Simulation summary

Compound & System & Functional & Remark & Harmonic frequency [1/cm] \\
\hline
a-SiO₂ with 4.1 surface OH sites per nm² & band of the Mo-O stretch of O bonded to Mo (one mode per cell) at the reacting site after the step O-H* + O-MoOCl3* → (O)2MoOCl2* + HCl (earlier: MoOCl4 binds at O-H and loses Cl as HCl), cell area 1.5 nm² & PBEsol & such values missed their lab check in r2SCAN+rVV10; one small patch, and a learned potential made the glass; another conformer than in r2SCAN+rVV10; the product may have lower forms & 1042 \\